At the r2SCAN on HSE06 geometries level, the point defect V(In) in bixbyite diindium trioxide (S = 1/2 center of charge -2 and roughly C1 symmetry, on the In site coordinated by 6 O at 2.19 Å on average) (remark: this charge is never the stable one) shows an integrated spin density summed over all In sites of -0.03 electrons and an integrated spin density summed over all O sites of 1.03 electrons.